| crystal | case | method | remark | highest harmonic frequency from a partial Hessian of the defect atoms only [cm^-1] | atoms-in-molecules (AIM) charge on that fluorine atom [e] |
|---|---|---|---|---|---|
| F_O in a-InGaZnO4 (cooling rate 270 K/ps) | charge -1, as a fluoride ion, with two electrons trapped near it, with F bonded to Ga at 1.88 Å, Zn at 2.11 Å, Zn at 2.18 Å | r2SCAN | a learned potential made the glass; in a larger cell the conduction band may take its electrons | 482 | -0.80 |